rev-vdW-DF2 predicts that the band of the antisymmetric Mo-Cl stretch of Cl bonded to Mo (the higher in wavenumber of 2 such; one mode per cell) at the reacting site after the step Si-H* + MoCl5 → Si-MoCl4* + HCl on H-terminated Si(100)-(2×1) (one H per dimer atom) (slab model with a cell area of 1.2 nm²) (remark: the product may have lower forms) has an average length of the stretching bonds of 2.257 angstrom.